DFT results

At the r²SCAN+SOC level, a Pt-for-Mg substitution (Pt(Mg)) in cubic Mg2Si [Fm-3m, #225] (1/16 substitution) (remark: doubtful: it includes the strain energy of another functional's geometry) shows a substitution energy of 0.20 eV. According to DFT-LDA, ZnIn8 [I4/mmm] (remark: doubtful: it includes the strain energy of another functional's geometry) has a formation energy of 0.05 eV/atom. At the r²SCAN level, triclinic SrMo6PS7 [P1, #1] (pair arrangement: intermediate) (remark: doubtful: the cells may differ in a second way, such as a distortion that only some of them made, so their differences needn't come from the stated change) shows a density of states within about 0.4 eV of the Fermi level of 0.439 states/eV per atom. At the r²SCAN level, Rh3Co7 [P-6m2] shows a density of states within about 0.4 eV of the Fermi level of 0.844 states/eV per atom, a spin polarisation near the Fermi level of -52.20 % and a largest spin moment on one atom of 2.035 μB. According to HSE, the orthorhombic NbPtSi(110) surface [Pnma, #62] (9.8 Å thick layer) has a calculated band gap of 0.00 eV. According to HSE, a neutral missing Be atom (V(Be)) in orthorhombic RbBeCl3 [Cmc21, #36] (30 atoms per supercell, pure elements as reference) (remark: doubtful: it includes the strain energy of another functional's geometry) has a formation energy of 5.69 eV. At the GGA-PBEsol level, the (010) surface of AuZn5 [P21/m] (4.0 Å film) shows a density of states within about 0.2 eV of the Fermi level of 0.438 states/eV per atom. At the r²SCAN level, trigonal W2Mo4C5Si [P3m1, #156] shows a density of states within about 0.4 eV of the Fermi level of 0.322 states/eV per atom. According to GGA-PBEsol, tetragonal Hf2Cu2Ga [P4/mbm, #127] has a bulk modulus of 144 GPa. According to r²SCAN+rVV10, trigonal W2Mo2S5Te3 [P3m1, #156] has a lattice constant a of 3.300 Å and a lattice constant c of 26.14 Å. At the HSE level, FeNi6 [R-3] shows a net magnetic moment of 1.16 μB/atom. At the CHGNet 0.3.0 (machine-learned potential) level, monoclinic Mg4Al2Ta2SeN7 [Cm, #8] (dopants on nearby sites) shows an interaction energy of the pair (negative for attraction) of 0.467 eV. At the rev-vdW-DF2 level, a sheet of Sn2S3Se [C2/m] (2 layers) shows an electron affinity of 5.53 eV. At the r²SCAN-L level, hexagonal Ti3Pt3Ge2Si [P-62m, #189] shows a formation energy of -0.76 eV/atom. According to SCAN+rVV10, an Ag-for-Sr substitution (Ag(Sr)) in tetragonal perovskite SrHfO3 (1/6 substitution) (remark: doubtful: it includes the strain energy of another functional's geometry) has a substitution energy of 8.16 eV. At the HSE12 level, a (10-10) film of Na3Ba3AsSb2 (about 7 Å thick (on the ordered crystal's own axes), with Sr for the outermost Ba) shows an ionization energy of 3.55 eV. At the HSE level, the (010) surface of HNiOCl [R3m] (9.7 Å film) shows a calculated band gap of 4.05 eV. According to GGA-PBEsol, a Ge-for-Ga substitution (Ge(Ga)) in monoclinic Y2Co2Ga [C2/m, #12] (1/6 substitution) (remark: doubtful) has a net spin moment of the cell of 3.628 μB. According to r²SCAN+rVV10, Sb substituting for Ti in Tl3TiOF5 [P1] (1 in 4) has a calculated widest gap near the Fermi level of 1.958 eV and a calculated gap between filled and empty levels of 0.374 eV. At the r²SCAN+SOC level, Zr2AuZn [I4/mmm] shows a density of states within about 0.4 eV of the Fermi level of 0.919 states/eV per atom. According to vdW-DF3-opt2, the hexagonal Ti4SnPN2(11-20) surface [P-6m2, #187] (7.8 Å thick layer) has a density of states within about 0.2 eV of the Fermi level of 0.578 states/eV per atom. According to HSE, a Ge-for-O substitution (Ge(O)) (site 1 of 3) in orthorhombic Ta2O5 [Cmmm, #65] (1/20 substitution) has a calculated widest gap near the Fermi level of 2.076 eV and a calculated gap between filled and empty levels of 0.000 eV. As measured, undoped Ta2O5 (phase not stated) has a band gap of 4.2 eV (300 K). According to PBE0@PBE, a (001)-oriented film of ZrO2 (approximately 8 Å thick, with Se on the outermost O sites) has a calculated band gap of 2.57 eV. At the MACE-MPA-0 (machine-learned potential) level, As substituting for O (6-fold site) in Ba3SrNb2O9 [P-3m1] (1 in 18) shows a substitution energy of 6.04 eV. According to GGA-PBEsol, monoclinic Ga2Al2AsSb3 [Cm, #8] has a bulk modulus of 57 GPa. According to HSE, the tetragonal CoPtCu(110) surface [P4mm, #99] (5.7 Å thick layer) has a net magnetic moment of 0.84 μB/atom. At the WC level, the tetragonal Li2MgTiO4(100) surface [I-4m2, #119] (8.1 Å thick layer) (remark: doubtful: it includes the strain energy of another functional's geometry) shows a surface energy of 0.76 J/m2. According to DFT-LDA, Cs4HF2Br [Pmmm] has a mean electron effective mass of 0.51 m_e. At the HSE level, an As-for-Ge substitution (As(Ge)) (site 1 of 2) in hexagonal Ni2Ge [P-62m, #189] (1/9 substitution) (remark: doubtful: it relaxed to a cell whose proportions differ from the given one's by over 8%) shows a density of states within about 0.4 eV of the Fermi level of 0.173 states/eV per atom. According to PBEsol+SOC, tetragonal Tb2Ni2Sn [P4/mbm, #127] has a net magnetic moment of 2.38 μB/atom. At the r²SCAN level, a Ga-for-Pt substitution (Ga(Pt)) in L1₂-ordered Pt3Ag (16.7% Ga-doped) shows a density of states within about 0.4 eV of the Fermi level of 0.526 states/eV per atom. According to HSE, monoclinic Mn2Pd3AgAu5 [Cm, #8] has a net magnetic moment of 0.84 μB/atom.